Simulation summary

Formula; Symmetry; System; Theory; Median mean free path Λ of thermal energy carriers [nm]; Median phonon group velocity (heat-carrying modes) [km/s]; Median phonon lifetime (heat-carrying modes) [ps]
Mg1 Na1 Sb1; P4/nmm; T = 300 K; r2SCAN+rVV10; 21; 2.2; 9.4